Calculated properties

## AgFeV2O7 (space group P-1)
r2SCAN+U results
distance between the nearest vanadium and oxygen atoms: 1.63 angstrom
distance between the nearest iron and oxygen atoms: 1.95 angstrom
distance between the nearest silver and oxygen atoms: 2.19 angstrom

## NH4V(NH3)O(PO4) (space group P21)
r2SCAN+U+rVV10 results
mean on-site interatomic force constant (IFC) for V: 558 N/m
mean on-site interatomic force constant (IFC) for P: 997 N/m
mean on-site interatomic force constant (IFC) for O: 327 N/m
mean on-site interatomic force constant (IFC) for N: 931 N/m
mean on-site interatomic force constant (IFC) for H: 262 N/m